Simulation summary

transition-state theory on r2SCAN+rVV10 gives one CO molecule on free-standing graphene with a six-atom hole (one ring) whose 6 rim atoms are replaced by N (remark: not checked against measurements; rough, by a factor of ten or more; no tunnelling) a log10 of the rate of crossing the barrier through the sheet in s⁻¹ (per opening, from the gas at 1 bar, 25 °C) of 1.6, a log10 of the prefactor for crossing the barrier through the sheet in s⁻¹ (per opening, from the gas at 1 bar, 25 °C) of 4.6, a log10 of the rate of crossing the barrier through the sheet in s⁻¹ (per opening, from the gas at 1 bar, 400 °C) of 3.8 and a log10 of the prefactor for crossing the barrier through the sheet in s⁻¹ (per opening, from the gas at 1 bar, 400 °C) of 5.2.